Calculated properties

| Formula | Symmetry | Functional | Film's extinction coefficient k at 365 nm | Film's refractive index n at 365 nm |
|---|---|---|---|---|
| CuCd<sub>2</sub>InSe<sub>4</sub> | Cm | r²SCAN+rVV10, with independent particles | 0.84 | 2.86 |
| Gd<sub>2</sub>RuPt | P4/mmm | r²SCAN, with independent particles | 2.44 | 2.59 |